DFT results

compound & symmetry & case & method & result \\
\hline
GeO$_4$Sn & Cmmm & - & DFT-LDA & volume per atom 10.5 Å^3/atom \\
HgO$_{14}$P$_4$V$_2$ & P$\bar{1}$ & -3% biaxial strain in the (010) plane & AM05 & magnetic moment per atom 0.14 μB/atom \\
CN$_2$Nb$_2$Ti & I4mm & +1.6% uniaxial strain along [001] & GGA-PBEsol & DOS near E$_F$ (about ±0.2 eV) 0.405 states/eV per atom \\
Pt5InP & P4/mmm & +1% biaxial strain in the (110) plane, other dimensions held & GGA-PBE & mean nearest-neighbor separation 2.571 Å; shortest In nearest-neighbour distance 2.825 Å; largest In–ligand distance in the first coordination shell 2.931 Å \\